Calculated properties

optB86b-vdW on r2SCAN geometries run on hexagonal dipalladium silicide [#189], Sb_i migration (remark: not checked against measurements; a lower, disordered structure isn't counted) finished: migration barrier (along [001]) = 3.16 eV, upper bound on the migration barrier (in all three dimensions) = 3.62 eV, solution energy at the highest saddle (against bulk Sb) = 4.39 eV
r2SCAN+rVV10 run on α-cristobalite SiO2(101) surface with 4.9 single silanol groups per nm², loss peak (mostly the Si-O stretch of O bonded to In and Si) in the infrared difference spectrum (after less before, reacting groups only, field normal to the surface, 20 cm-1 line width) of the step In-O-H* + HfCl4 → In-O-HfCl3* + HCl (earlier: InMe3 binds at O-H and loses Me as CH4, then H2O replaces the grafted group's Me with OH, releasing CH4 (twice)), 1.6 nm² per periodic cell (remark: such values missed their lab check in r2SCAN+rVV10; the product may have lower forms) finished: harmonic wavenumber = 1044 cm-1
HSE06 on r2SCAN geometries run on amorphous In-Ga-Zn-O (In:Ga:Zn = 3:2:1), O atom (bonded to 1 In, 1 Ga and 1 Zn; 2.82 Å from the defect) at interstitial H (charge -1; as H on metal; nearest metals In at 1.8 Å, In at 1.9 Å, In at 2.7 Å, In at 3.0 Å and Zn at 3.2 Å) (remark: such values missed their lab check; a learned potential made the glass; usually not the lowest form at this charge) finished: quadrupole coupling C_Q of ¹⁷O = 5.56 MHz
PBEsol run on cubic scandium trialuminide [#221], randomly distributed Zr_Sc substitutional defects, defect-to-lattice-site ratio 5.8:100, corresponding to 23% of the scandium positions finished: density = 3.36 g/cm³, volume change from the perfect crystal with as many sites (uncertain by 0.5 points or more) = -0.3 %
r2SCAN on HSE06 geometries run on hexagonal lanthanum sesquioxide [#164], H_i–Al_La center, charge 0, spin 1/2, about C1 symmetry, nucleus: La with 7 O at 2.33 to 2.80 Å and 1 H at 2.69 Å, with the most spin (remark: this charge is never the stable one; the cell is far too small for this state; the isotropic part lacks core polarization) finished: isotropic ¹³⁹La hyperfine coupling a = 61.7 MHz, axial ¹³⁹La hyperfine coupling b (A∥ = a + 2b) = 9.91 MHz
r2SCAN run on ferroelectric strontium bismuth tantalum oxide, point defect Sn_Ta finished: distance from the Sn atom to its nearest neighbour, O (charge +1) = 2.01 Å, displacement of the Sn atom from the lattice site (charge +1) = 0.07 Å, distance from the Sn atom to its nearest neighbour, O (charge -1) = 2.01 Å, displacement of the Sn atom from the lattice site (charge -1) = 0.03 Å
rev-vdW-DF2 run on Si0.5Ge0.5(100) in which the dimer Si carries OH and the dimer Ge carries H, alternating sides along the row, band of the O-H stretch of hydrogen-bonded OH bonded to Si (2 modes per cell) at the reacting site after the step O-H* + MoO2Cl2 → O-MoO2Cl* + HCl, 1.2 nm² per periodic cell (remark: one random arrangement of the alloy; the product may have lower forms) finished: harmonic wavenumber (intensity-weighted mean) = 3539 cm-1
HSE06 run on 4H-carborundum, Sc_Si–As_Si center, 4H polytype, charge +1, spin 1/2, on the hexagonal site of Si and the quasi-cubic site of Si, about Cs symmetry, nucleus: Sc with 5 C at 2.09 to 2.89 Å, part of the defect, 2.16 Å from the atom with the most spin (remark: transition-metal guests' couplings missed their lab check) finished: isotropic ⁴⁵Sc hyperfine coupling a = 66.0 MHz, axial ⁴⁵Sc hyperfine coupling b (A∥ = a + 2b) = 32.1 MHz
LAK on r2SCAN geometries run on amorphous In-Ga-Zn-O (In:Ga:Zn = 2:3:1), O atom (bonded to 2 Ga and 1 Zn at 1.83 to 2.09 Å), non-defective cell, melt-quench realization 7 (remark: such values missed their lab check; a learned potential made the glass) finished: quadrupole coupling C_Q of ¹⁷O = 4.87 MHz
ωB97M-V//ωB97X-D3(BJ) run on gas-phase dissociative ionization e⁻ + Pt(CO)2(thf) → Pt(CO)(thf) + CO⁺ + 2 e⁻, thf: tetrahydrofuran (remark: not checked against measurements) finished: thermochemical threshold energy at 0 K = 14.97 eV
HSE06 run on α-aluminum(III) oxide, point defect Br_O (remark: a further charge may be stable; a lower state may be missing; this method missed its lab check) finished: lowest stable charge = -1 e
HSE06+D3(BJ)//r2SCAN+rVV10 run on Mn_6 on β-Si3N4(10-10) (4.5 NH2 nm⁻² and 4.5 NH nm⁻²), adsorbed without reacting with the surface (remark: the same calculation in r2SCAN+rVV10 missed its lab check; its magnetic state differs between methods; the flat form isn't level) finished: energy of the heaped or upright form less the flat-lying form = -1.88 eV
r2SCAN run on hexagonal osmium [#194], freestanding 0.65 nm thick membrane with (0001) surface orientation, made, thickness: 3 atomic layers, top-side adsorbate: ordered O at 7.7 atoms/nm², temperature: 300 K, transport direction: [1-100] (remark: not checked against measurements) finished: ballistic conductance per width = 8.84 G₀/nm, ballistic conductance per cross-sectional area = 1.06 ×10¹⁵ S/m², ratio to the bulk's ballistic conductance per area = 0.941, ratio to the bulk's conductivity (at the same constant relaxation time) = 0.653, ratio to the clean film's ballistic conductance (along the same crystal direction) = 0.729
ωB97M-V with measured sublimation enthalpies and rev-vdW-DF2's formation energy of the solid run on formation of solid TiSi2 from gaseous Ti(N(CH3)2)4 and 2 SiHCl3 with 4 HCN, 4 CH4 and 6 HCl as gaseous by-products (remark: this method missed its lab check) finished: reaction enthalpy at 298 K = 7.61 eV
harmonic transition-state theory on optB88-vdW//rev-vdW-DF2 run on the reaction Ir(CH2CHCH)(CO)3* → Ir(CO)3* + CH2CHCH* on Ir(100) (remark: the same calculation in rev-vdW-DF2 missed its lab check on barriers) finished: log10 of the forward rate constant in s⁻¹ (200 °C) = 11.3, log10 of the forward rate constant in s⁻¹ (300 °C) = 11.6, log10 of the forward rate constant in s⁻¹ (400 °C) = 11.8, log10 of the backward rate constant in s⁻¹ (300 °C, per site at unit coverages) = 8.3
optB86b-vdW on r2SCAN geometries run on cubic tantalum(IV) carbide [#225], beryllium impurity atoms dissolved, rich limits from the elemental reference phases or the onset of spontaneous vacancy formation, neglecting secondary compound phases (remark: not checked against measurements) finished: equilibrium activation energy of diffusion as an interstitial, from its most stable site (Ta-rich) = 4.46 eV, equilibrium activation energy of diffusion as an interstitial, from its most stable site (C-rich) = 4.27 eV
HSE06 run on an N dangling bond (backed by two Si and one Ga) with O in place of the N near the interface of Si3N4 on the polar faces of Al0.25Ga0.75N, 1.3 Å into the amorphous Si3N4 from interface 1, the metal face, (0001), of Al0.25Ga0.75N against Si3N4 (remark: one site in one model; shallow levels aren't counted) finished: stable charge across the gap of Al0.25Ga0.75N = 0.00 e
r2SCAN on r2SCAN+rVV10 geometries run on bare AlN(10-10), Hf atom (bonded to 4 N, and to 2 N of the surface) of intact adsorbed Hf(NEtMe)4, coverage 0.59 per nm² (remark: partly dissociated, with a bond stretched by over 18%; at best metastable, as a reacted form is lower) finished: Bader charge of Hf (ground state) = 2.42 e, Bader charge of Hf (with the core hole, counting its charge) = 2.34 e, adsorbate's gain of Bader electrons with the core hole (which overstates the charge transfer) = 0.45
HSE06 on r2SCAN geometries run on amorphous In-Ga oxide (In:Ga = 1:5), O atom (bonded to 3 Ga; 2.81 Å from the defect) at an O vacancy holding one H (charge +1; as H on metal; the missing O was bonded to 3 Ga; nearest metals Ga at 1.7 Å, Ga at 2.1 Å, Ga at 2.2 Å, Ga at 3.4 Å and Ga at 3.6 Å) (remark: such values missed their lab check; a learned potential made the glass; the structure isn't a minimum in HSE06) finished: quadrupole coupling C_Q of ¹⁷O = 7.13 MHz
r2SCAN run on In-Zn-O in the amorphous phase (In:Zn at. ratio 1:2), Zn atom (bonded to 4 O; 3.23 Å from the defect) at interstitial H (charge -1; as a hydroxyl; nearest metals Zn at 2.5 Å, Zn at 2.5 Å, In at 2.7 Å, In at 2.9 Å and Zn at 3.0 Å) (remark: such values missed their lab check; a learned potential made the glass; it may ionize in a larger cell; metals trap two of the electrons, and in HSE06 such forms are almost never as stable as charge +1; includes a lasting rearrangement of the glass) finished: quadrupole coupling C_Q of ⁶⁷Zn = -30.7 MHz, field-gradient asymmetry η = 0.59
r2SCAN+rVV10//rev-vdW-DF2 run on the reaction Ni(CO)4* → Ni(CO)3* + CO* on Ni/Si-terminated NiSi(111) precovered with 6.9 CO per nm², 1.16 nm² cell (remark: the same calculation in rev-vdW-DF2 missed its lab check on clean surfaces' barriers; the surface itself rearranges; the layer rearranges into a higher form than its reference, and a lower one may exist) finished: activation barrier from the adsorbed reactant = 0.22 eV, energy of the transition state relative to the gas-phase reactant = -0.30 eV
r2SCAN on HSE06 geometries run on cubic diindium trioxide, N_O–N_O center, charge +2, spin 1, about C2 symmetry, nucleus: In with 5 O at 2.11 to 2.20 Å and 1 N at 2.47 Å, 2.47 Å from the atom with the most spin, mean of 2 alike finished: quadrupole coupling eQVzz/h of ¹¹⁵In = 232 MHz, net spin on the atom (in its Voronoi cell) = 0.028 electrons
HSE06 on r2SCAN geometries run on amorphous In-Ga-Zn oxide (In:Ga:Zn = 5:1:6), O atom (bonded to 4 Zn; 2.63 Å from the defect) at interstitial H (charge -1; as H on metal; nearest metals Zn at 1.7 Å, Zn at 1.9 Å, In at 2.3 Å, Zn at 2.5 Å and Zn at 3.1 Å) (remark: such values missed their lab check; a learned potential made the glass; usually not the lowest form at this charge; includes a lasting rearrangement of the glass) finished: quadrupole coupling C_Q of ¹⁷O = 1.91 MHz
r2SCAN run on In-Zn-O in the amorphous phase (In:Zn at. ratio 1:5), Zn atom (bonded to 4 O; 3.56 Å from the defect) at an O vacancy with one H 2.6 Å away (charge +1; as H on metal; the missing O was bonded to 1 In and 3 Zn; the metals nearest to the vacant site are Zn at 2.4 Å, Zn at 2.6 Å, Zn at 2.7 Å, In at 2.9 Å and Zn at 3.1 Å) (remark: not checked against measurements; a learned potential made the glass; includes a lasting rearrangement of the glass; without the cell's charged background, about 0.2 eV higher per unit of positive charge; with the core hole its sign may differ) finished: initial-state Zn 1s binding-energy shift (relative to its element's mean in the defect-free film) = 0.24 eV, initial-state Zn 1s binding-energy shift (relative to the same atom without the defect) = 0.05 eV